First-principles data

## CaMgS<sub>2</sub>O<sub>8</sub> in No. 164, Cu at the Mg position (Cu<sub>Mg</sub>), 1/6 substitution
HSE06 results
remark: doubtful: it includes the strain energy of another functional's geometry
ΔE<sub>sub</sub>: 5.6 eV

## Sc2NiGa in P4/mmm, (110) surface, 9.1 Å film
HSE06 results
work function: 3.7 eV

## La<sub>2</sub>PdGa<sub>10</sub>(101) slab in No. 139, 4.3 Å thick film
PET-OMat-S (machine-learned potential) results
surface energy: 0.8 J/m²

## SrCa2O3 in P-3m1
rigid-ion Morse (force field) results
isotropic shear modulus μ (Hill approximation): 56.25 GPa
VRH Young's modulus: 142.7 GPa
C<sub>11</sub>: 172.3 GPa
C<sub>12</sub>: 58.17 GPa
C<sub>13</sub>: 76.80 GPa
C<sub>33</sub>: 157.7 GPa

## Ta<sub>3</sub>C<sub>2</sub> in No. 166, Sc at the Ta position (Sc<sub>Ta</sub>) (6-fold site), 1/21 substitution
r²SCAN results
electronic density of states near the Fermi level (within about 0.4 eV): 0.286 states/eV per atom

## HfSSe in P21/m, sheet, 2 layers
HSE06+D3(BJ) results
electron affinity: 4.9 eV

## Pd<sub>7</sub>CuAu in No. 8
HSE06 results
electronic density of states near the Fermi level (within about 0.4 eV): 0.763 states/eV per atom

## Nb2Pd9Zn in P4/mmm, neutral Pd vacancy (site 2 of 4), 24-atom cell, from the pure elements
r2SCAN+D3(BJ) results
formation energy: 2.4 eV

## InAl<sub>2</sub>BAs<sub>4</sub>(11-20) slab in No. 160, 9.8 Å thick film
PBEsol results
surface energy: 0.5 J/m²

## Co<sub>3</sub>CuAl<sub>2</sub>(110) slab in No. 99, 3.9 Å thick film
r²SCAN results
average nearest-neighbor distance: 2.382 Å
slab thickness d between the centres of the outermost atoms: 2.893 Å
separation of the closest pair of atoms: 2.285 Å

## Ca2AlGaAs2O2 in Cm
PBEsol results
conduction-band effective mass: 0.29 m_0

## Nb3W4Mo4 in C2/m, (110) surface, 8.9 Å film
PBEsol results
electronic density of states near the Fermi level (within about 0.2 eV): 0.773 states/eV per atom

## Ag<sub>2</sub>In<sub>3</sub>(100) slab in No. 12, 4.5 Å thick film
r²SCAN results
surface energy: 0.5 J/m²

## Hf<sub>2</sub>Ta<sub>6</sub>Si<sub>3</sub>Ge in No. 5
r²SCAN results
average distance from Si to its 10 nearest neighbors: 2.644 Å
average distance from Ge to its 10 nearest neighbors: 2.674 Å

## Bi<sub>2</sub>Te<sub>2</sub>Se(010) slab in No. 11, 8.7 Å thick film
HISS results
electron affinity: 4.7 eV

## Ti<sub>2</sub>Pd<sub>2</sub>InBi in No. 122
r²SCAN results
reciprocal of the direction-averaged inverse hole effective mass: 0.894 m_0

## CuHf<sub>2</sub>Bi<sub>3</sub> in No. 115, Sb at the Bi position (Sb<sub>Bi</sub>) (8-fold site), 1/12 substitution
PBEsol results
electronic density of states near the Fermi level (within about 0.4 eV): 0.581 states/eV per atom

## Sr<sub>2</sub>ZrTiO<sub>6</sub> in No. 87, neutral Ti-on-Sr antisite (Ti<sub>Sr</sub>), relative to the pure elements, supercell of 30 atoms
SevenNet-l3i5 (machine-learned potential) results
formation energy: 2.7 eV

## Mg<sub>6</sub>RhBi<sub>2</sub>(10-10) slab in No. 189, 14.0 Å thick film
optB88-vdW results
remark: doubtful: it includes the strain energy of another functional's geometry
surface energy: 0.6 J/m²

## BaCd<sub>2</sub>(110) slab in No. 74, 4.4 Å thick film
HSE12 results
remark: doubtful: it includes the strain energy of another functional's geometry
surface energy: 0.5 J/m²

## HgSb<sub>2</sub>Se<sub>2</sub>Cl<sub>2</sub> in No. 12
r²SCAN results
formation enthalpy: -0.5 eV per atom

## HgZn<sub>5</sub>S<sub>4</sub>Se<sub>2</sub> in No. 1, neutral S-on-Se antisite (S<sub>Se</sub>) (next to 4 Zn), relative to the pure elements, supercell of 24 atoms
PBEsol results
formation energy: -0.2 eV

## HfMoN(101) slab in No. 129, 8.8 Å thick film
MS-B86bl results
electronic density of states near the Fermi level (within about 0.2 eV): 0.614 states/eV per atom

## YFeIrSi<sub>2</sub> in No. 119
HSE06 results
electronic density of states near the Fermi level (within about 0.2 eV): 0.294 states/eV per atom

## LaIrNi2 in R3m
r²SCAN results
length of lattice vector a: 4.232 Å
lattice parameter c: 14.58 Å

## Nb6RhAu in Pm-3
r²SCAN results
length of lattice vector a: 5.182 Å

## ThCl4 in I41/a, (100) surface, 12.9 Å film
HSE06 results
electron affinity: 3.6 eV

## LiCNS(010) slab in No. 62, 9.1 Å thick film
vdW-DF3-opt2 results
IP: 6.3 eV

## YTaIr<sub>2</sub>Sb<sub>2</sub>(100) slab in No. 31, 11.2 Å thick film
PET-OMAD-S+D3(BJ) (machine-learned potential) results
surface energy: 2.2 J/m²

## HfNbSn<sub>2</sub>S<sub>8</sub> in No. 6, two-dimensional (2D) nanosheet, 1 layer thick
HSE06+D3(BJ) results
work function: 5.8 eV

## SrSnTeO<sub>6</sub>(11-20) slab in No. 149, 10.7 Å thick film
rVV10 results
electron affinity: 5.1 eV

## LaIrRhSb<sub>2</sub> in No. 129, neutral Sb-on-Rh antisite (Sb<sub>Rh</sub>), 30-site supercell
HISS results
electronic density of states near the Fermi level (within about 0.4 eV): 0.348 states/eV per atom